[PBEsol] V3W3Cr2, (010) film, about 8 Å thick ({110} on the underlying tetragonal axes), with Mo for the outermost V: D(E) averaged from about 0.2 eV below to about 0.2 eV above EF = 0.804 states/eV per atom
[PBEsol] tetragonal Y3Pd2(100) surface (P4/mbm, No. 127), 3.8 Å thick layer: D(E) averaged from about 0.2 eV below to about 0.2 eV above EF = 1.069 states/eV per atom
[r2SCAN] orthorhombic LuZn2(110) surface (Imma, No. 74), 7.3 Å thick layer: D(E) averaged from about 0.2 eV below to about 0.2 eV above EF = 0.532 states/eV per atom
[r2SCAN] hexagonal ScAl2(11-20) surface (P6/mmm, No. 191), 6.7 Å thick layer: D(E) averaged from about 0.2 eV below to about 0.2 eV above EF = 0.640 states/eV per atom
[PBEsol] ScZr2Co, (100) thin film, approximately 9 Å thick, indexed in the ordered unit cell, with Ir on the outermost Co sites: D(E) averaged from about 0.2 eV below to about 0.2 eV above EF = 1.295 states/eV per atom, spin polarization near the Fermi level = -1.16 %, largest atomic spin magnetic moment = 0.043 Bohr magnetons
[r²SCAN+rVV10] tetragonal Ni3Ga2Al (P4/mmm, No. 123): D(E) averaged from about 0.2 eV below to about 0.2 eV above EF = 0.413 states/eV per atom
[HSE06] TiTa5 (P21/m), (001) surface, 16.0 Å film: D(E) averaged from about 0.2 eV below to about 0.2 eV above EF = 1.088 states/eV per atom
[HSE06] BaPb3, (0001) thin film, approximately 14 Å thick: D(E) averaged from about 0.2 eV below to about 0.2 eV above EF = 0.356 states/eV per atom
[r2SCAN] Ta3Mo4, (001) thin film, slab thickness ca. 11 Å, Miller indices {100} referred to the underlying cubic lattice: D(E) averaged from about 0.2 eV below to about 0.2 eV above EF = 1.468 states/eV per atom
[HSE06] NbW, (111) thin film, ~7 Å thick, outermost Nb replaced by Ta: D(E) averaged from about 0.2 eV below to about 0.2 eV above EF = 1.006 states/eV per atom
[r2SCAN] monoclinic Hf2NiSi2(010) surface (C2/m, No. 12), 5.8 Å thick layer: D(E) averaged from about 0.2 eV below to about 0.2 eV above EF = 0.754 states/eV per atom
[r²SCAN+rVV10] monoclinic Sc3Ag2Ga4(001) surface (C2/m, No. 12), 7.3 Å thick layer: D(E) averaged from about 0.2 eV below to about 0.2 eV above EF = 0.633 states/eV per atom
[r²SCAN+rVV10] rhombohedral ScMoO2(11-20) surface (R-3m, No. 166), 9.1 Å thick layer (remark: doubtful: a missing or small moment may come from starting with too little spin, or none): D(E) averaged from about 0.2 eV below to about 0.2 eV above EF = 0.453 states/eV per atom
[PBEsol] cubic Ni3Sb(111) surface (Pm-3m, No. 221), 4.2 Å thick layer (remark: doubtful: the average over energy may be far from the value at the Fermi level itself, and can even change the other way): D(E) averaged from about 0.2 eV below to about 0.2 eV above EF = 1.180 states/eV per atom
[PBEsol] RuCuAl4 (P4/nbm), (101) surface, 11.7 Å film: D(E) averaged from about 0.2 eV below to about 0.2 eV above EF = 0.443 states/eV per atom
[HSE12] MgPrGa (P-62m): D(E) averaged from about 0.2 eV below to about 0.2 eV above EF = 0.099 states/eV per atom, spin polarization near the Fermi level = 20.34 %, largest atomic spin magnetic moment = 2.016 Bohr magnetons